compound & case & theory & remark & result \\
\hline
elementary step SiH$_{4}$(ads) + Cl(ads) → SiH$_{3}$(ads) + HCl(ads) on Si-terminated TaSi$_{2}$(10$\bar{1}$2) at a precoverage of 9.2 Cl nm⁻² & slab area 1.53 × 10⁻¹⁴ cm² per cell & rev-vdW-DF2 & this method missed its lab check on clean surfaces' barriers; the surface itself rearranges; an adsorbed state may be short-lived; the layer rearranges into a higher form than its reference, and a lower one may exist; the layer has a lower arrangement that the search missed; the barrier may be too high, as the path starts above the reactants' lowest state; may include a further rebuilding of the surface; the layer is metastable; only an estimate, as no saddle converged & activation barrier from reactants adsorbed at infinite separation 3.61 eV \\
reaction RhCp(CO)2* + O* → RhCp(CO)* + CO2* on Rh(211) precovered with 7.9 O per nm² & slab area 1.78 × 10⁻¹⁴ cm² per cell & rev-vdW-DF2 & this method missed its lab check on clean surfaces' barriers; the layer rearranges into a higher form than its reference, and a lower one may exist; an adsorbate's ring lies on the surface, and has nearly left its metal; the barrier may be too low, as DFT didn't follow the whole path & activation barrier from reactants adsorbed at infinite separation 1.41 eV \\
elementary step Co(CH$_{2}$CHCH$_{2}$)(CO)$_{3}$(ads) + H(ads) → Co(CO)$_{3}$(ads) + CH$_{3}$CHCH$_{2}$(ads) on Si-terminated CoSi$_{2}$(111) at a precoverage of 8.1 H nm⁻² & slab area 1.49 × 10⁻¹⁴ cm² per cell & optB88-vdW//rev-vdW-DF2 & the same calculation in rev-vdW-DF2 missed its lab check on clean surfaces' barriers; the layer has a lower arrangement that the search missed; the barrier may be far too high, as the path may not begin at the reactant's lowest pose; only an estimate, as no saddle converged & activation barrier from reactants adsorbed at infinite separation 2.06 eV \\
the reaction MoCl5* + H* → MoCl4* + HCl* on Mo(321) precovered with 10.8 H per nm² & 1.11 nm² cell & r2SCAN+rVV10//rev-vdW-DF2 & the same calculation in rev-vdW-DF2 missed its lab check on clean surfaces' barriers; it may split as it lands; the barrier may be far too high, as the path may not begin at the reactant's lowest pose; the layer rearranges into a higher form than its reference, and a lower one may exist; the path's real top is probably higher; only an estimate, as no saddle converged & activation barrier from reactants adsorbed at infinite separation 2.30 eV \\
reaction Al(CH$_{3}$CH(CH$_{2}$)CH$_{3}$)2* + CuI* → Al(CH$_{3}$CH(CH$_{2}$)CH$_{3}$)2I* + Cu* on Al/Cu-terminated θ-CuAl$_{2}$(101) & - & rev-vdW-DF2 & this method missed its lab check; only an estimate, as no saddle converged & activation barrier from reactants adsorbed at infinite separation 0.24 eV \\
the reaction NH3* + O* → NH2* + OH* on Ir(111) precovered with 6.8 CN per nm² & 1.03 nm² cell & optB88-vdW//rev-vdW-DF2 & the same calculation in rev-vdW-DF2 missed its lab check on clean surfaces' barriers; the layer rearranges into a higher form than its reference, and a lower one may exist; the search may have missed a lower arrangement of the layer & activation barrier from reactants adsorbed at infinite separation 1.50 eV; reverse activation barrier from the separately adsorbed products 0.50 eV; coverage-induced shift of the transition-state energy from its clean-surface value, both relative to the gas phase 0.16 eV \\
reaction of adsorbed Al(C$_{2}$H$_{5}$)$_{3}$ with adsorbed CuI to form adsorbed Al(C$_{2}$H$_{5}$)$_{3}$I and an adsorbed copper atom on Al/Cu-terminated η2-CuAl(001), with cell axes ordered b < c < a & - & optB88-vdW//rev-vdW-DF2 & the same calculation in rev-vdW-DF2 missed its lab check; only an estimate, as no saddle converged & activation barrier from reactants adsorbed at infinite separation 0.52 eV \\
the reaction Si3H8* + Cl* → SiH3SiH2SiH2* + HCl* on Ni-terminated δ-Ni2Si(100) (axes b < a < c) precovered with 5.7 Cl per nm² & 1.05 nm² cell & optB88-vdW//rev-vdW-DF2 & the same calculation in rev-vdW-DF2 missed its lab check on clean surfaces' barriers; an adsorbed state may be short-lived; it may split as it lands; the barrier may be too high, as the path starts above the reactants' lowest state; the layer rearranges into a higher form than its reference, and a lower one may exist; close to its periodic image, so may depend on the cell's size & activation barrier from reactants adsorbed at infinite separation 1.62 eV \\
the reaction Cu(P(CH3)3)(acac)* + O* → Cu(P(CH3)3)* + CH3C(O)2CHC(CH3)O* on Cu(111) & acac: acetylacetonate & RPBE//rev-vdW-DF2 & the saddle is only one stage's, and another may be higher; DFT didn't follow the whole path & activation barrier from reactants adsorbed at infinite separation 1.10 eV \\
surface step PtF$_{6}$* + B* → PtF$_{5}$* + BF* on the (111) face of platinum & - & RPBE//rev-vdW-DF2 & - & activation barrier from reactants adsorbed at infinite separation 0.35 eV \\
reaction MoO$_{2}$Br$_{2}$* + Si* → MoO$_{2}$Br* + SiBr* on Si-terminated Mo$_{3}$Si(110) precovered with 8.9 Si per nm² & slab area 1.35 × 10⁻¹⁴ cm² per cell & RPBE//rev-vdW-DF2 & the surface itself rearranges; only an estimate, as no saddle converged & activation barrier from reactants adsorbed at infinite separation 0.09 eV; coverage-induced shift of the transition-state energy from its clean-surface value, both relative to the gas phase 0.01 eV \\
Al(CH$_{3}$)* + H* → CH$_{4}$* + Al* on NiAl(100) (Al termination) & - & r2SCAN+rVV10//rev-vdW-DF2 & the same calculation in rev-vdW-DF2 missed its lab check & activation barrier from reactants adsorbed at infinite separation 1.92 eV \\
*Al(CH$_{3}$)$_{2}$ + *NiCl$_{2}$ → *Al(CH$_{3}$)$_{2}$Cl + *NiCl on Al-terminated Ni$_{2}$Al$_{3}$(10$\bar{1}$1) & - & optB88-vdW//rev-vdW-DF2 & the same calculation in rev-vdW-DF2 missed its lab check; the saddle is only one stage's, and another may be higher; DFT didn't follow the whole path & activation barrier from reactants adsorbed at infinite separation 0.08 eV \\
reaction Ru(C2H5)Cp(CO)2* + O* → Ru(C2H5)(CO)2* + cyclo[CH(O)CHCHCHCH]* on Ru(10-15) precovered with 5.9 O per nm² & slab area 1.69 × 10⁻¹⁴ cm² per cell & r2SCAN+rVV10//rev-vdW-DF2 & the same calculation in rev-vdW-DF2 missed its lab check on clean surfaces' barriers; the layer rearranges into a higher form than its reference, and a lower one may exist; the barrier may be far too high, as the path may not begin at the reactant's lowest pose; the search may have missed a lower arrangement of the layer; a lower path, on which other bonds change too, may exist; the barrier may be too low, as DFT didn't follow the whole path; a lower path may have been missed; DFT didn't follow the whole path & activation barrier from reactants adsorbed at infinite separation 2.69 eV \\
reaction NH$_{3}$* + O* → NH$_{2}$* + OH* on Al-terminated D023-ZrAl$_{3}$(110) & - & r2SCAN+rVV10//rev-vdW-DF2 & the same calculation in rev-vdW-DF2 missed its lab check; the barrier may be too low, as DFT didn't follow the whole path & activation barrier from reactants adsorbed at infinite separation 0.87 eV \\
the reaction MoF5* + SiCl3* → MoF4* + SiCl3F* on Si-terminated Mo5Si3(110) & - & optB88-vdW//rev-vdW-DF2 & the same calculation in rev-vdW-DF2 missed its lab check; a much lower path may exist; further bonds break past the saddle & activation barrier from reactants adsorbed at infinite separation 1.56 eV \\
reaction MoH2Cp2* + H* → MoHCp2* + H2* on Si-terminated tetragonal MoSi2(112) precovered with 7.3 H per nm² & slab area 1.65 × 10⁻¹⁴ cm² per cell & r2SCAN+rVV10//rev-vdW-DF2 & the same calculation in rev-vdW-DF2 missed its lab check on clean surfaces' barriers; the surface itself rearranges & activation barrier from reactants adsorbed at infinite separation 1.22 eV \\
reaction NiCp(NO)* + H* → Ni(NO)* + CpH* on Ni/Si-terminated NiSi(111) precovered with 2.6 H per nm² & slab area 1.16 × 10⁻¹⁴ cm² per cell & r2SCAN+rVV10//rev-vdW-DF2 & the same calculation in rev-vdW-DF2 missed its lab check on clean surfaces' barriers; the layer rearranges into a higher form than its reference, and a lower one may exist; a lower path, on which other bonds change too, may exist; only an estimate, as no saddle converged; further bonds break past the saddle & activation barrier from reactants adsorbed at infinite separation 2.15 eV \\
TiI4* + H* → TiI3* + HI* on Al-terminated Al3Ti(110) with a H precoverage of 17.1 per nm² & surface cell area 1.4 nm² & rev-vdW-DF2 & this method missed its lab check on clean surfaces' barriers; the surface itself rearranges; the layer rearranges into a higher form than its reference, and a lower one may exist; an adsorbed state may be short-lived; it may split as it lands; close to its periodic image, so may depend on the cell's size; the search may have missed a lower arrangement of the layer & activation barrier from reactants adsorbed at infinite separation 1.41 eV \\